Computed values

DFT (PBE) gives orthorhombic Cl4 Li2 V1 [No. 65] a formation energy of -1.6 eV per atom.
r2SCAN+rVV10 gives CuFeSe2 [Pna21] a density of 5.52 g/cm³ and a cohesive energy of 3.95 eV/atom. Measurements on CuFeSe2 (eskebornite, Pm-3m) find a density of 5.35 g/cm³ (directly measured).